Simulation summary

- C96H54 model of a-C:H at 36 at% H, reaction C=C + HBr → C(Br)-CH of one molecule with one C=C bond, site-averaged over 3 representative bonds: PBE0-D3(BJ) on r2SCAN+rVV10 geometries (remark: the same calculation in r2SCAN+rVV10 missed its lab check on reaction energies; the glass is a bond-switching model; many such bonds gave no path) ΔrE relative to the infinitely separated molecule and glass, negative if exoergic 1.12 eV
- methylated silica glass (SiCOH) with three Si atoms per methyl group (simulation cell Si30C10O55H30), reaction Si-O + H2S → Si-SH + H-O of one molecule with one Si-O bond, attack at the Si of one SiO4 unit, 1.62 Å bond taken as typical, leaving O shared by 2 Si with a bridging angle of 137°: rev-vdW-DF2 on r2SCAN+rVV10 geometries (remark: the same calculation in r2SCAN+rVV10 missed its lab check on reaction energies; the glass is a bond-switching model; the attacked bond doesn't fully break) ΔrE relative to the infinitely separated molecule and glass, negative if exoergic 1.53 eV
- the reaction TaF5* → TaF4* + F* on Si-terminated TaSi2(10-12) precovered with 15.7 Si per nm², 1.53 nm² cell: optB88-vdW//rev-vdW-DF2 (remark: this method puts whole depositions too far uphill; the surface itself rearranges; the layer rearranges into a lower form than its reference; an adsorbed state may be short-lived; the layer has a lower arrangement that the search missed; the layer is metastable) ΔE_rxn (species adsorbed separately) -0.02 eV
- ZrCl4* + H* ⟶ ZrCl3* + HCl* on the Al-terminated (110) slab of ZrAl3 in the D0₂₃ structure: rev-vdW-DF2 (remark: this method puts whole depositions too far uphill) ΔE_rxn (species adsorbed separately) 2.32 eV
- Al(CH3)2Cl(a) → Al(CH3)2(a) + Cl(a) on Al-terminated Al3Ta(110) predosed to a coverage of 8.6 C atoms/nm², in-plane cell area 1.4 nm²: RPBE//rev-vdW-DF2 (remark: this method puts whole depositions too far uphill; the surface itself rearranges; an adsorbed state may be short-lived; it may split as it lands; the layer rearranges into a higher form than its reference, and a lower one may exist; the layer rearranges into a lower form than its reference; the layer has a lower arrangement that the search missed; may include a further rebuilding of the surface) ΔE_rxn (species adsorbed separately) -0.45 eV
- HCOOH* → CHOH* + O* on Mo(110) precovered with 1.8 CH2CHCHCH2/nm², in-plane cell area 1.12 nm²: optB88-vdW//rev-vdW-DF2 (remark: not checked against measurements; the layer has a lower arrangement that the search missed) ΔE_rxn (species adsorbed separately) -1.11 eV
- reaction chd* → cyclo[CH2CHCHCHCHCH]* + H* on Al/Ru-terminated RuAl(110), chd: 1,3-cyclohexadiene: rev-vdW-DF2 (remark: not checked against measurements) ΔE_rxn (species adsorbed separately) -0.49 eV
- hydroxylated SrO-terminated (001) surface of tetragonal SrTiO3 with 3.3 Sr–Sr bridging OH/nm² and 3.3 lattice OH/nm², etch step *Sr + *OH + HF(g) + HF(g) → *Sr-F + HF(g) + H2O(g) (HF turning OH into H2O, with a second HF as the proton's relay, with its F going to Sr), surface area of 1.21 nm² per cell: RPBE//r2SCAN+rVV10 (remark: not checked against measurements; other bonds change too; the surface is metastable, as it has a lower form) E_rxn, isolated reactants to isolated products -0.40 eV, energy of reaction from the isolated reactants to the adsorbed products, without desorption -2.12 eV
- SiBrCl2* scission to SiBrCl* + Cl* on Si-terminated ZrSi2 (021) (axis convention c < a < b): RPBE//rev-vdW-DF2 (remark: not checked against measurements) ΔE_rxn (species adsorbed separately) -0.65 eV
- dissociation SiH4* → SiH3* + H* on the mixed Ni/Si-terminated NiSi(111) surface precovered with 1.9 dmap per nm², 1.54 nm² cell, dmap: 1-dimethylamino-2-propoxide: r2SCAN+rVV10//rev-vdW-DF2 (remark: not checked against measurements; an adsorbed state may be short-lived; the layer rearranges into a lower form than its reference; the layer has a lower arrangement that the search missed) ΔE_rxn (species adsorbed separately) -1.32 eV
- β-Si3N4(0001) with NH2 at 6.0 × 10¹⁴ cm⁻² and NH at 6.0 × 10¹⁴ cm⁻², reaction N-H* + ScCp3 → N-Sc(C5H5)2* + CpH (first ligand exchange), in-plane supercell area of 1.50 nm²: RPBE//r2SCAN+rVV10 (remark: not checked against measurements) E(separated products) − E(separated reactants) 0.76 eV, energy of the separated products relative to the separated reactants for the best site identified 0.67 eV, E(adsorbed products before desorption) − E(separated reactants) 0.99 eV, energy change on desorption of the product molecule (adsorbed → gas) -0.24 eV
- the reaction NH3* → NH2* + H* on Ru(0001) precovered with 2.9 PF3 per nm², 1.02 nm² cell: RPBE//rev-vdW-DF2 (remark: not checked against measurements) ΔE_rxn (species adsorbed separately) 0.14 eV